DFT results

At the ωB97M-V//ωB97X-D3(BJ) level, the gas-phase dissociation SnMe3(SiCl3)⁻ → SnMe2(SiCl3) + CH3⁻ (remark: not checked against measurements) shows a 0 K dissociation energy of 3.41 eV.